Calculated properties

Within r²SCAN, Ba2GaVO6 (Fm-3m, No. 225) is found to have a CBM effective mass of 1.75 m_e.
Within rev-vdW-DF2, Bi2OS2 (P4/nmm) is found to have a CBM effective mass of 0.21 m_e.
Within LDA, Na3Ba3As2Bi (P-62m, No. 189) (at 4.5 GPa) is found to have a CBM effective mass of 0.20 m_e.
Within r2SCAN+D3(BJ)-ATM, Cs2KHTe2O8 (C2/m) is found to have a CBM effective mass of 0.61 m_e.